Relaxed structures from a DFT study of Ag on Sc's site in ScAl7N8 (Cm)

They can include metastable forms and reference structures, such as a clean host or a free molecule. Learned potentials proposed many of the starting structures, and made any amorphous part.

A periodic cell (AgAl28N32Sc3, charge -2), relaxed in r2SCAN with forces of up to 0.11 eV/Å left:
64
Lattice="-5.0116 6.3218 5.4805 5.0116 6.3218 -5.4805 -5.0257 6.3218 -5.484" pbc="T T T"
Al 0.011 11.057 -8.241
N -0.639 9.476 -7.409
Al -2.518 9.483 -7.325
Al -2.439 12.643 -7.302
N -0.528 12.643 -7.285
Al -0.088 6.321 -5.457
N 1.874 6.322 -5.466
Al -5.001 9.429 -5.451
N -3.039 9.487 -5.466
Sc -0.001 9.48 -5.482
N 2.059 9.482 -5.493
Sc -5.018 12.644 -5.488
N -2.942 12.643 -5.471
N -3.04 15.799 -5.465
Al -5.002 15.858 -5.451
Al 2.556 7.88 -4.554
N -0.572 7.843 -4.463
Al -2.471 7.883 -4.541
N -5.603 10.976 -4.518
Al -2.461 11.072 -4.527
N -0.58 11.143 -4.496
Al -2.461 14.213 -4.527
N -5.603 14.312 -4.518
N -5.665 8.067 -4.437
N -5.662 17.221 -4.439
Al -5.001 7.907 -2.76
Al -4.997 11.034 -2.752
Al -4.996 14.252 -2.753
N -3.084 4.727 -2.722
Al 0.032 4.753 -2.72
N 1.93 4.763 -2.709
N -3.084 7.916 -2.722
Al 0.032 7.89 -2.721
N 1.93 7.88 -2.708
N -3.098 11.034 -2.73
Al 0.018 11.105 -2.699
N -3.098 14.253 -2.73
N -0.715 12.643 -2.06
N -0.637 6.322 -1.934
N -5.651 9.489 -1.927
N -5.527 12.643 -1.881
Al -2.441 3.16 -1.828
N -0.527 3.162 -1.822
Al -2.52 6.321 -1.848
Al -7.53 9.482 -1.844
Al -2.442 9.483 -1.829
N -0.528 9.481 -1.822
Al -7.456 12.643 -1.838
Al -2.528 12.644 -1.814
Ag -9.852 12.648 -0.055
Al -4.989 6.321 0.041
N -3.032 6.321 0.016
Sc -5.013 9.485 0
N -2.952 9.483 -0.012
N -7.647 12.642 -0.013
Al -2.458 4.715 0.937
Al -2.458 7.928 0.937
Al -7.482 11.08 0.94
Al -2.454 11.085 0.926
N -5.592 7.821 0.984
N -5.584 11.121 1.018
N -3.074 4.749 2.743
N -3.074 7.893 2.743
Al -4.993 7.858 2.782

A periodic cell (AgAl28N32Sc3, atomic moments summing to 1.5 μB), relaxed in r2SCAN with forces of up to 0.12 eV/Å left:
64
Lattice="-5.0116 6.3218 5.4805 5.0116 6.3218 -5.4805 -5.0257 6.3218 -5.484" pbc="T T T"
Al 0.034 11.074 -8.195
N -0.638 9.494 -7.435
Al -2.521 9.485 -7.33
Al -2.449 12.644 -7.301
N -0.532 12.648 -7.281
Al 0.007 6.322 -5.462
N 1.95 6.325 -5.473
Al -4.982 9.462 -5.461
N -3.037 9.479 -5.47
Sc -0.007 9.464 -5.498
N 2.069 9.468 -5.483
Sc -5.028 12.646 -5.477
N -2.956 12.64 -5.477
Al -4.978 15.829 -5.481
N -3.037 15.805 -5.467
N -0.603 7.805 -4.49
Al -2.486 7.9 -4.522
Al 2.55 7.896 -4.531
N -5.602 10.959 -4.501
Al -2.464 11.073 -4.537
N -0.579 11.127 -4.516
Al -2.469 14.207 -4.535
N -5.603 14.341 -4.508
N -5.615 17.273 -4.454
N -5.618 8.042 -4.411
N -3.077 4.728 -2.715
Al 0.024 4.759 -2.726
N 1.932 4.76 -2.724
Al -4.98 7.914 -2.698
N -3.077 7.915 -2.71
Al 0.023 7.876 -2.732
N 1.929 7.883 -2.719
Al -4.993 11.037 -2.736
N -3.088 11.043 -2.729
Al 0.039 11.061 -2.749
N -3.086 14.238 -2.726
Al -4.991 14.251 -2.746
N -0.651 12.616 -2.062
N -0.625 6.318 -1.926
N -5.645 9.489 -1.919
Al -7.467 12.639 -1.859
Al -2.436 3.153 -1.825
N -0.52 3.153 -1.824
Al -2.505 6.321 -1.834
Al -7.526 9.478 -1.846
Al -2.438 9.488 -1.824
N -0.523 9.477 -1.831
N -5.547 12.648 -1.84
Al -2.512 12.637 -1.844
Al -4.981 6.315 0.04
N -3.023 6.321 0.023
Sc -5.02 9.49 0.009
N -2.943 9.498 0.001
N -7.872 12.643 -0.012
Al -2.459 4.714 0.938
Al -2.46 7.928 0.939
Al -2.473 11.077 0.939
N -5.597 7.814 0.984
Al -7.495 11.064 0.954
N -5.611 11.159 0.994
N -3.067 4.744 2.746
Al -4.975 7.878 2.748
N -3.069 7.892 2.748
Ag -5.003 6.365 5.416

A periodic cell (AgAl28N32Sc3, charge +2), relaxed in r2SCAN with forces of up to 0.14 eV/Å left:
64
Lattice="-5.0116 6.3218 5.4805 5.0116 6.3218 -5.4805 -5.0257 6.3218 -5.484" pbc="T T T"
Al 0.035 11.082 -8.147
N -0.644 9.499 -7.429
Al -2.531 9.493 -7.332
Al -2.476 12.644 -7.29
N -0.552 12.644 -7.258
Al -2.53 15.795 -7.332
Al 0.01 6.322 -5.471
N 1.972 6.322 -5.474
Al -4.974 9.463 -5.485
N -3.043 9.48 -5.471
Sc -0.043 9.476 -5.485
N 2.049 9.455 -5.476
N -2.985 12.643 -5.472
Al -4.973 15.825 -5.486
N -3.042 15.808 -5.471
N -0.637 7.794 -4.501
Al -2.516 7.913 -4.52
Al 2.502 7.897 -4.514
N -5.612 10.922 -4.501
Al -2.492 11.082 -4.536
N -0.6 11.152 -4.484
Al -2.491 14.204 -4.536
N -5.612 14.367 -4.501
N -5.619 7.974 -4.417
N -5.619 17.315 -4.418
Al 0.064 11.034 -2.757
N -3.086 4.733 -2.711
Al -0.003 4.769 -2.727
N 1.906 4.762 -2.719
Al -4.976 7.885 -2.667
N -3.086 7.911 -2.711
Al -0.003 7.874 -2.727
N 1.906 7.883 -2.719
Al -5.001 11.03 -2.74
N -3.09 11.053 -2.722
N -3.09 14.235 -2.722
Al -5 14.258 -2.74
N -0.604 12.644 -2.054
N -0.634 6.322 -1.917
N -5.656 9.467 -1.947
Al -7.476 12.644 -1.899
Al -2.547 12.644 -1.854
Al -2.452 3.154 -1.822
N -0.535 3.153 -1.825
Al -2.509 6.322 -1.826
Al -2.452 9.49 -1.822
N -0.535 9.492 -1.825
N -5.561 12.644 -1.835
N -8.003 12.644 -0.058
Ag -0.102 12.646 -0.091
Al -4.978 6.322 0.048
N -3.024 6.322 0.029
Sc -0.027 6.323 0.017
Sc -5.055 9.49 -0.004
N -2.962 9.512 0.005
Al -2.47 4.707 0.933
Al -2.469 7.937 0.933
N -5.612 7.814 0.996
Al -7.528 11.054 0.96
Al -2.51 11.07 0.966
N -5.649 11.173 0.98
N -3.066 4.74 2.741
Al -4.949 7.932 2.723
N -3.066 7.904 2.741

A periodic cell (AgAl28N32Sc3, charge +2, atomic moments summing to 1.5 μB), relaxed in r2SCAN:
64
Lattice="-5.0116 6.3218 5.4805 5.0116 6.3218 -5.4805 -5.0257 6.3218 -5.484" pbc="T T T"
Al 0.05 11.065 -8.172
N -0.633 9.5 -7.434
Al -2.514 9.493 -7.335
Al -2.454 12.643 -7.303
N -0.53 12.643 -7.297
Al -2.514 15.794 -7.335
Ag -5.013 6.323 -5.479
N -2.93 6.323 -5.468
Al 0.03 6.322 -5.461
N 1.985 6.321 -5.47
Al -4.956 9.519 -5.498
N -3.025 9.491 -5.473
Sc -0.03 9.49 -5.486
N 2.058 9.471 -5.479
N -2.967 12.643 -5.485
Al -4.956 15.769 -5.497
N -3.024 15.796 -5.473
N -0.607 7.801 -4.506
Al -2.48 7.938 -4.508
Al 2.51 7.907 -4.545
N -5.594 8.056 -4.469
N -5.609 10.951 -4.495
Al -2.476 11.091 -4.536
N -0.59 11.163 -4.476
Al -2.475 14.195 -4.536
N -5.609 14.337 -4.495
N -5.597 17.23 -4.468
N -3.072 4.728 -2.715
Al 0.023 4.77 -2.739
N 1.94 4.759 -2.738
Al -4.96 7.898 -2.691
N -3.072 7.915 -2.715
Al 0.023 7.873 -2.739
N 1.94 7.883 -2.738
Al -4.991 11.034 -2.738
Al 0.058 11.032 -2.739
N -3.081 11.052 -2.722
N -3.081 14.235 -2.722
Al -4.991 14.253 -2.739
N -5.645 9.464 -1.955
N -0.638 12.643 -2.013
N -0.617 6.321 -1.937
Al -7.462 12.643 -1.881
Al -2.442 3.157 -1.821
N -0.52 3.17 -1.829
Al -2.498 6.321 -1.832
Al -2.442 9.486 -1.821
N -0.52 9.473 -1.828
N -5.551 12.643 -1.821
Al -2.556 12.643 -1.842
Al -4.973 6.321 0.038
N -3.023 6.321 0.02
Sc -0.013 6.322 0.005
Sc -5.042 9.476 -0.006
N -2.956 9.493 0.001
Al -2.466 4.722 0.939
Al -2.467 7.922 0.939
Al -2.502 11.057 0.935
N -5.601 7.802 1.004
Al -7.492 11.028 0.972
N -5.62 11.165 0.975
Al -4.954 7.932 2.741
N -3.066 4.748 2.759
N -3.066 7.894 2.759

A periodic cell (AgAl28N32Sc3, charge +4), relaxed in r2SCAN with forces of up to 0.23 eV/Å left:
64
Lattice="-5.0116 6.3218 5.4805 5.0116 6.3218 -5.4805 -5.0257 6.3218 -5.484" pbc="T T T"
Al 0.03 11.073 -8.198
N -0.632 9.516 -7.435
Al -2.462 9.518 -7.337
Al -2.506 15.765 -7.289
Al -2.447 12.638 -7.247
N -0.517 12.614 -7.206
Al -4.778 9.699 -5.628
N -2.542 6.389 -5.458
Sc -0.045 9.604 -5.526
Al -0.253 6.293 -5.392
N 1.758 6.26 -5.419
N 2.044 9.434 -5.442
N -2.934 9.507 -5.438
Sc -5.035 12.682 -5.411
N -2.963 12.66 -5.427
N -3.015 15.83 -5.439
Al -4.967 15.909 -5.42
Ag -4.626 6.481 -4.944
Al 1.84 7.854 -4.5
Al -2.316 7.965 -4.477
N -5.591 10.874 -4.535
Al -2.437 11.15 -4.461
Al -2.482 14.224 -4.494
N -5.611 14.399 -4.521
N -5.665 17.378 -4.452
N -0.376 7.908 -4.419
N -0.568 11.204 -4.405
Al -5.004 10.913 -2.801
Al 0.16 10.908 -2.773
Al -5.013 14.349 -2.795
N -3.078 4.718 -2.68
Al 0.055 4.83 -2.706
N 1.936 4.77 -2.675
N -3.012 7.913 -2.703
N -3.108 11.033 -2.697
N -3.116 14.253 -2.7
Al 0.013 7.903 -2.574
N 1.92 7.869 -2.65
Al -4.843 7.828 -2.452
N -5.644 9.382 -2.001
N -0.594 12.581 -1.961
N -0.619 6.333 -1.862
N -5.394 12.619 -1.892
Al -2.452 3.137 -1.785
N -0.507 3.19 -1.809
Al -2.478 6.278 -1.789
Al -2.428 9.532 -1.76
N -0.522 9.531 -1.758
Al -3.305 12.643 -1.784
Al -7.369 12.651 -1.846
N -0.931 13.167 -1.018
Sc -5.051 9.509 -0.011
N -2.992 9.493 0.028
Al -4.935 6.335 0.116
N -2.997 6.308 0.061
Al -2.443 4.682 0.943
Al -2.444 7.938 0.924
N -5.589 7.829 1.041
Al -7.458 11.047 1.008
Al -2.511 11.086 0.967
N -5.602 11.1 1.064
Al -4.822 8.167 2.632
N -3.005 4.753 2.792
N -3.021 7.891 2.782

A periodic cell (AgAl28N32Sc3, charge +4, atomic moments summing to 1.5 μB), relaxed in r2SCAN with forces of up to 0.63 eV/Å left:
64
Lattice="-5.0116 6.3218 5.4805 5.0116 6.3218 -5.4805 -5.0257 6.3218 -5.484" pbc="T T T"
Al 0.047 11.091 -8.217
N -0.63 9.524 -7.495
Al -2.479 9.496 -7.394
Al -2.474 12.642 -7.29
N -0.529 12.633 -7.27
Al -2.523 15.783 -7.339
Sc -0.113 9.618 -5.551
Al -4.752 9.668 -5.642
N -2.963 6.408 -5.459
N 1.984 9.446 -5.476
N -2.874 9.538 -5.479
N -2.988 12.662 -5.476
Al -4.976 15.832 -5.472
N -3.032 15.828 -5.477
Ag 4.131 6.566 -5.352
Sc -5.064 12.648 -5.427
N -4.05 7.072 -5.178
N -0.4 7.831 -4.495
Al 1.786 7.902 -4.517
N -5.59 10.835 -4.531
Al -2.443 11.16 -4.504
Al -2.493 14.217 -4.536
N -5.626 14.362 -4.515
N -5.68 17.276 -4.46
Al -2.325 8.043 -4.433
N -0.58 11.212 -4.421
Al -4.997 10.98 -2.765
Al -5.001 14.27 -2.767
N -3.081 4.73 -2.699
Al 0.001 4.792 -2.739
N 1.895 4.76 -2.711
N -2.998 7.924 -2.688
N 1.888 7.876 -2.685
N -3.112 11.036 -2.734
Al 0.052 11.069 -2.678
N -3.113 14.251 -2.737
Al -0.019 7.894 -2.598
Al -4.825 7.863 -2.444
N -5.645 9.401 -1.994
Al -7.454 12.646 -1.971
N -0.705 12.665 -1.994
N -0.625 6.314 -1.889
N -5.568 12.622 -1.861
Al -2.621 12.644 -1.924
Al -2.459 3.132 -1.803
N -0.522 3.161 -1.815
Al -2.475 6.285 -1.794
Al -2.438 9.535 -1.774
N -0.542 9.51 -1.792
N -3.01 6.299 0.042
Sc -5.109 9.502 0.013
N -3.039 9.469 0.004
Al -5.059 12.592 -0.045
N -3.085 12.604 -0.001
Al -4.952 6.341 0.1
Al -2.466 4.665 0.938
Al -2.481 7.924 0.93
N -5.614 7.825 1.018
Al -7.516 11.003 1.012
Al -2.566 10.974 0.981
N -5.669 11.201 0.984
N -3.063 4.737 2.763
Al -4.968 7.915 2.76
N -3.078 7.899 2.756

A periodic cell (AgAl28N32Sc3, charge -4), relaxed in r2SCAN with forces of up to 0.22 eV/Å left:
64
Lattice="-5.0116 6.3218 5.4805 5.0116 6.3218 -5.4805 -5.0257 6.3218 -5.484" pbc="T T T"
Al -0.003 11.001 -8.295
N -0.637 9.469 -7.352
N -0.525 12.627 -7.354
Al -2.513 9.481 -7.309
Al -2.437 12.659 -7.332
N -2.646 6.366 -5.479
Al -5.002 9.479 -5.461
N -3.031 9.485 -5.456
N 2.075 9.49 -5.514
N -2.866 12.607 -5.497
Al -0.016 12.641 -5.49
N -2.861 15.873 -5.474
Al -0.047 6.348 -5.405
Sc 0.017 9.468 -5.422
Al 2.598 7.88 -4.594
Al -2.485 14.22 -4.593
Al -2.423 7.9 -4.51
N -5.623 8.063 -4.51
N -5.6 11.007 -4.547
Al -2.458 11.073 -4.539
N -0.577 11.161 -4.521
N -5.646 17.025 -4.495
N -0.528 7.848 -4.368
N -5.765 14.245 -4.363
Al -5.012 7.911 -2.813
N 2.013 7.887 -2.786
Al -5.014 11.069 -2.794
N -3.132 11.068 -2.76
N -3.117 14.259 -2.762
N -3.108 4.718 -2.745
Al 0.039 4.752 -2.725
N 1.948 4.751 -2.723
N -3.106 7.919 -2.729
Al -0.006 11.155 -2.725
Al -5.028 14.237 -2.712
Al 0.088 7.922 -2.478
N -0.721 12.684 -2.056
N -0.715 6.244 -1.972
N -5.635 9.498 -1.995
Al -2.452 3.169 -1.853
Al -2.552 6.311 -1.86
Al -7.516 9.479 -1.871
N -0.645 9.621 -1.919
N -0.538 3.165 -1.841
Al -2.497 9.513 -1.847
N -5.528 12.635 -1.822
Al -2.531 12.649 -1.845
Al -7.457 12.656 -1.816
Sc 0.043 6.501 -0.087
Al 0.069 9.264 -0.101
N -3.091 6.316 -0.007
Sc -5.119 9.503 -0.031
N -3.042 9.462 -0.034
Ag -9.873 12.508 -0.005
N -3.095 12.632 -0.006
Al -2.438 4.743 0.912
Al -2.431 11.023 0.889
Al -7.448 11.127 0.941
N -5.595 7.813 0.966
Al -2.549 7.913 0.952
N -5.55 11.152 1.024
N -3.075 4.771 2.732
Al -5.019 7.878 2.765
N -3.122 7.899 2.781

A periodic cell (AgAl28N32Sc3, charge -3, atomic moments summing to 0.5 μB), relaxed in r2SCAN with forces of up to 0.27 eV/Å left:
64
Lattice="-5.0116 6.3218 5.4805 5.0116 6.3218 -5.4805 -5.0257 6.3218 -5.484" pbc="T T T"
Al -0.006 11.027 -8.272
N -0.642 9.472 -7.38
Al -2.519 9.482 -7.318
N -0.529 12.637 -7.327
Al -2.444 12.656 -7.316
N -2.63 6.34 -5.487
Al -5.005 9.467 -5.458
N -3.036 9.481 -5.463
Sc 0.009 9.47 -5.452
N 2.067 9.492 -5.508
N -2.891 12.625 -5.482
Al -4.986 15.723 -5.508
N -2.986 15.824 -5.476
Al -0.075 6.333 -5.432
Al 2.576 7.885 -4.581
Al -2.467 14.211 -4.559
Al -2.441 7.89 -4.528
N -5.645 8.073 -4.48
N -5.596 11.008 -4.543
Al -2.464 11.073 -4.539
N -0.58 11.148 -4.514
N -5.659 17.128 -4.474
N -0.545 7.845 -4.406
N -5.688 14.301 -4.435
Al -5.011 7.914 -2.793
N 1.975 7.889 -2.757
Al -5.003 11.058 -2.786
N -3.107 4.716 -2.743
Al 0.028 4.742 -2.734
N 1.933 4.758 -2.718
N -3.1 7.919 -2.731
N -3.112 11.045 -2.747
Al 0.005 11.125 -2.719
Al -5.011 14.245 -2.732
N -3.106 14.255 -2.749
Al 0.062 7.886 -2.596
N -0.721 12.66 -2.068
N -0.703 6.265 -1.987
N -5.649 9.5 -1.967
Al -2.55 6.311 -1.864
Al -7.526 9.482 -1.864
N -0.58 9.545 -1.865
N -5.526 12.641 -1.856
Al -2.45 3.164 -1.845
N -0.536 3.157 -1.836
Al -2.466 9.495 -1.841
Al -7.452 12.649 -1.829
Al -2.531 12.643 -1.835
Sc 0.028 6.448 -0.083
Al -5.012 6.318 0.01
N -3.064 6.323 0
Sc -5.051 9.488 -0.03
N -2.995 9.473 -0.026
Ag -9.855 12.582 -0.045
N -3.116 12.638 0
Al -2.443 4.734 0.919
Al -2.504 7.923 0.943
Al -7.473 11.093 0.932
Al -2.446 11.057 0.906
N -5.592 7.819 0.967
N -5.574 11.121 1.006
N -3.075 4.763 2.734
Al -5.007 7.866 2.766
N -3.098 7.894 2.76

A periodic cell (AgAl28N32Sc3, charge -1, atomic moments summing to 0.8 μB), relaxed in r2SCAN with forces of up to 0.11 eV/Å left:
64
Lattice="-5.0116 6.3218 5.4805 5.0116 6.3218 -5.4805 -5.0257 6.3218 -5.484" pbc="T T T"
Al 0.018 11.079 -8.224
N -0.637 9.495 -7.433
Al -2.52 9.486 -7.327
Al -2.444 12.648 -7.296
N -0.528 12.652 -7.279
N -2.675 6.338 -5.497
Al -0.067 6.331 -5.463
N 1.888 6.329 -5.471
Al -4.99 9.438 -5.455
N -3.035 9.482 -5.466
Sc 0.002 9.486 -5.495
N 2.07 9.48 -5.486
Sc -5.03 12.649 -5.477
N -2.956 12.648 -5.471
N -3.038 15.818 -5.463
Al -4.993 15.857 -5.469
N -0.561 7.847 -4.469
Al -2.451 7.895 -4.532
Al 2.536 7.881 -4.544
N -5.6 10.957 -4.511
Al -2.464 11.076 -4.53
N -0.58 11.143 -4.503
Al -2.468 14.217 -4.528
N -5.602 14.345 -4.515
N -5.678 17.278 -4.457
N -5.653 8.025 -4.433
Al -4.985 14.259 -2.752
N -3.082 4.735 -2.725
Al 0.033 4.756 -2.715
N 1.929 4.766 -2.706
Al -4.988 7.912 -2.731
N -3.077 7.919 -2.72
Al 0.036 7.891 -2.72
N 1.934 7.886 -2.706
Al -4.987 11.039 -2.747
N -3.09 11.039 -2.73
Al 0.026 11.093 -2.721
N -3.087 14.252 -2.726
N -0.687 12.626 -2.023
N -0.629 6.324 -1.927
N -5.648 9.49 -1.933
N -5.522 12.651 -1.88
Al -2.437 3.162 -1.828
N -0.523 3.156 -1.818
Al -2.511 6.327 -1.842
Al -7.529 9.488 -1.846
Al -2.439 9.489 -1.826
N -0.525 9.486 -1.823
Al -7.444 12.648 -1.846
Al -2.522 12.641 -1.819
Al -4.981 6.322 0.044
N -3.022 6.325 0.021
Sc -5.022 9.48 0.001
N -2.957 9.49 -0.007
Ag -9.873 12.639 -0.023
Al -2.457 4.717 0.941
Al -2.461 7.935 0.941
Al -7.465 11.09 0.943
Al -2.504 11.091 0.931
N -5.596 7.815 0.994
N -5.576 11.134 1.012
N -3.071 4.754 2.746
N -3.073 7.895 2.747
Al -4.988 7.86 2.775

A periodic cell (AgAl28N32Sc3, charge +1, atomic moments summing to 2.3 μB), relaxed in r2SCAN with forces of up to 0.10 eV/Å left:
64
Lattice="-5.0116 6.3218 5.4805 5.0116 6.3218 -5.4805 -5.0257 6.3218 -5.484" pbc="T T T"
Al 0.044 11.066 -8.189
N -0.635 9.497 -7.436
Al -2.516 9.491 -7.331
Al -2.45 12.643 -7.304
N -0.528 12.643 -7.294
Al -2.515 15.796 -7.331
N -2.852 6.322 -5.479
Al 0.018 6.322 -5.46
N 1.96 6.322 -5.469
Al -4.967 9.5 -5.487
N -3.03 9.485 -5.47
Sc -0.023 9.492 -5.488
N 2.051 9.479 -5.483
N -2.964 12.643 -5.482
Al -4.967 15.787 -5.486
N -3.03 15.801 -5.471
N -0.588 7.812 -4.499
Al -2.463 7.92 -4.52
Al 2.511 7.904 -4.547
N -5.627 8.05 -4.465
N -5.609 10.953 -4.497
Al -2.477 11.085 -4.533
N -0.592 11.163 -4.476
Al -2.477 14.202 -4.534
N -5.609 14.334 -4.498
N -5.628 17.237 -4.465
N -3.074 4.73 -2.723
Al 0.031 4.766 -2.735
N 1.938 4.759 -2.729
Al -4.968 7.899 -2.708
N -3.074 7.913 -2.722
Al 0.031 7.877 -2.735
N 1.938 7.884 -2.729
Al -4.99 11.036 -2.74
N -3.085 11.046 -2.724
Al 0.05 11.046 -2.73
N -3.085 14.24 -2.724
Al -4.99 14.251 -2.74
N -5.646 9.468 -1.955
N -0.657 12.643 -2.008
N -0.62 6.321 -1.936
Al -7.449 12.643 -1.863
Al -2.442 3.158 -1.823
N -0.523 3.166 -1.826
Al -2.499 6.321 -1.837
Al -2.442 9.485 -1.823
N -0.522 9.476 -1.826
N -5.541 12.643 -1.833
Al -2.56 12.643 -1.835
Al -4.977 6.321 0.038
N -3.026 6.321 0.018
Sc -0.012 6.321 0.004
Sc -5.035 9.472 -0.007
N -2.96 9.486 -0.002
Ag -9.997 12.643 -0.016
Al -2.466 4.72 0.94
Al -2.467 7.923 0.939
Al -2.501 11.061 0.933
N -5.604 7.802 1.005
Al -7.474 11.045 0.96
N -5.6 11.153 0.982
N -3.068 4.751 2.758
Al -4.962 7.919 2.75
N -3.068 7.891 2.758

A periodic cell (AgAl28N32Sc3, charge +3, atomic moments summing to 0.7 μB), relaxed in r2SCAN with forces of up to 0.59 eV/Å left:
64
Lattice="-5.0116 6.3218 5.4805 5.0116 6.3218 -5.4805 -5.0257 6.3218 -5.484" pbc="T T T"
Al 0.029 11.061 -8.212
N -0.627 9.49 -7.456
Al -2.476 9.49 -7.382
Al -2.468 12.637 -7.288
N -0.528 12.618 -7.26
Al -2.531 15.787 -7.338
Al -4.756 9.617 -5.643
N 1.997 9.438 -5.47
N -2.873 9.54 -5.472
Sc -0.104 9.613 -5.53
N -2.986 12.667 -5.473
N -3.041 15.842 -5.479
N -2.955 6.441 -5.449
Ag 4.166 6.512 -5.393
Sc -5.06 12.638 -5.429
Al -4.995 15.855 -5.445
N -4.086 7.107 -5.179
N -0.39 7.827 -4.489
Al 1.814 7.883 -4.522
N -5.586 10.818 -4.538
Al -2.441 11.159 -4.506
Al -2.49 14.233 -4.546
N -5.626 14.347 -4.512
Al -2.326 8.023 -4.444
N -0.578 11.218 -4.419
N -5.68 17.277 -4.423
Al -4.996 10.976 -2.771
Al -5.006 14.26 -2.76
N -3.087 4.73 -2.692
Al -0.002 4.792 -2.741
N 1.893 4.757 -2.701
N -2.995 7.924 -2.685
N 1.894 7.873 -2.685
N -3.111 11.038 -2.736
Al 0.037 11.106 -2.667
N -3.118 14.258 -2.746
Al -0.015 7.904 -2.599
Al -4.83 7.84 -2.473
N -5.648 9.387 -2.013
N -0.712 12.702 -2.016
N -0.624 6.321 -1.889
N -5.575 12.609 -1.86
Al -7.47 12.658 -1.94
Al -2.591 12.656 -1.936
Al -2.459 3.133 -1.806
N -0.525 3.171 -1.828
Al -2.477 6.286 -1.793
Al -2.436 9.534 -1.773
N -0.54 9.522 -1.786
N -3.01 6.293 0.044
Sc -5.098 9.523 -0.005
N -3.028 9.471 0.008
Al -5.049 12.59 -0.045
N -3.084 12.59 -0.01
Al -4.961 6.347 0.094
Al -2.465 4.663 0.945
Al -2.481 7.92 0.933
N -5.611 7.854 0.977
Al -7.538 11.036 1.004
Al -2.531 10.972 0.998
N -5.68 11.209 0.984
Al -4.991 7.912 2.737
N -3.067 4.746 2.768
N -3.088 7.903 2.753

A periodic cell (AgAl28N32Sc3, charge +2, atomic moments summing to 1.5 μB), relaxed in r2SCAN with forces of up to 0.23 eV/Å left:
64
Lattice="-5.0116 6.3218 5.4805 5.0116 6.3218 -5.4805 -5.0257 6.3218 -5.484" pbc="T T T"
Al 0.061 11.109 -8.21
N -0.617 9.515 -7.511
Al -2.472 9.509 -7.411
Al -2.478 12.665 -7.295
N -0.54 12.692 -7.318
Al -4.778 9.462 -5.695
N -2.91 6.351 -5.475
N -2.924 9.495 -5.512
Sc -0.132 9.491 -5.517
N 1.926 9.498 -5.537
N -3.044 12.62 -5.472
Al -4.979 15.785 -5.471
Al 0.034 6.35 -5.45
N 2.005 6.384 -5.443
Ag -5.049 6.451 -5.411
N -3.055 15.809 -5.43
N -0.582 7.812 -4.46
Al -2.449 7.904 -4.5
Al 2.442 8.023 -4.524
Al -2.448 11.11 -4.515
N -0.573 11.18 -4.468
Al -2.511 14.197 -4.536
N -5.582 14.263 -4.528
N -5.606 17.277 -4.478
N -5.696 10.493 -4.377
N -5.712 8.648 -4.339
Al -4.967 14.25 -2.76
N -3.064 4.766 -2.722
Al 0.033 4.813 -2.75
N 1.936 4.785 -2.738
N -3.09 7.939 -2.711
Al 0.037 7.9 -2.689
N 1.941 7.922 -2.7
N -3.087 11.063 -2.714
Al 0.041 11.06 -2.697
N -3.077 14.243 -2.722
Al -4.98 8.02 -2.628
Al -4.975 10.993 -2.607
N -0.639 12.658 -1.964
N -0.523 3.182 -1.89
N -0.601 6.336 -1.862
Al -2.474 3.178 -1.839
Al -2.496 6.337 -1.833
Al -7.531 9.496 -1.777
N -5.648 9.509 -1.766
Al -2.432 9.5 -1.798
N -0.531 9.491 -1.809
Al -7.469 12.655 -1.849
N -5.546 12.651 -1.847
Al -2.534 12.672 -1.82
Al -4.965 6.328 0.03
N -2.981 6.298 0.04
N -2.929 9.502 0.025
Sc -0.094 6.178 0.081
Sc -5.009 9.488 0.126
Al -2.441 7.921 0.942
Al -2.468 11.099 0.937
Al -2.607 4.651 0.961
N -5.632 7.766 1.006
Al -7.497 11.074 0.954
N -5.618 11.213 0.994
Al -4.966 7.895 2.73
N -3.069 7.9 2.745
N -3.076 4.751 2.786

A periodic cell (AgAl28N32Sc3, charge +4), relaxed in r2SCAN with forces of up to 0.21 eV/Å left:
64
Lattice="-5.0116 6.3218 5.4805 5.0116 6.3218 -5.4805 -5.0257 6.3218 -5.484" pbc="T T T"
Al 0.024 11.077 -8.21
N -0.641 9.511 -7.463
Al -2.489 9.492 -7.38
Al -2.476 12.635 -7.286
N -0.537 12.625 -7.262
Al -2.526 15.783 -7.338
Al -4.793 9.703 -5.661
N -2.916 6.409 -5.451
N 2.004 9.442 -5.47
N -2.926 9.527 -5.472
Sc -0.086 9.612 -5.536
N -3 12.662 -5.474
Al -4.995 15.844 -5.459
N -3.045 15.83 -5.479
Ag 4.26 6.464 -5.421
Sc -5.072 12.667 -5.426
N -3.991 6.975 -5.152
N -0.405 7.834 -4.496
Al 1.852 7.889 -4.514
N -5.603 10.861 -4.528
Al -2.456 11.159 -4.505
Al -2.495 14.214 -4.54
N -5.642 14.371 -4.504
Al -2.321 8.073 -4.418
N -0.593 11.209 -4.425
N -5.692 17.277 -4.442
Al -4.992 10.983 -2.77
Al -5.004 14.279 -2.76
N -3.093 4.733 -2.698
Al 0 4.807 -2.74
N 1.89 4.757 -2.704
N -3.012 7.926 -2.686
N 1.896 7.874 -2.68
N -3.113 11.039 -2.732
Al 0.034 11.083 -2.681
N -3.119 14.26 -2.74
Al -0.01 7.9 -2.608
Al -4.842 7.855 -2.444
N -5.65 9.404 -2.005
Al -7.431 12.638 -2.018
N -0.717 12.681 -2.012
N -0.632 6.325 -1.887
N -5.561 12.622 -1.858
Al -2.61 12.654 -1.925
Al -2.465 3.133 -1.802
N -0.536 3.177 -1.839
Al -2.483 6.288 -1.79
Al -2.44 9.541 -1.769
N -0.543 9.514 -1.79
N -3.023 6.302 0.046
Sc -5.097 9.509 -0.002
N -3.038 9.479 0.007
Al -5.039 12.602 -0.043
N -3.062 12.606 -0.006
Al -4.971 6.345 0.097
Al -2.473 4.672 0.936
Al -2.496 7.931 0.93
N -5.617 7.845 0.995
Al -7.493 10.954 1.036
Al -2.555 10.987 0.991
N -5.665 11.208 0.982
Al -4.988 7.915 2.747
N -3.073 4.736 2.763
N -3.089 7.894 2.763
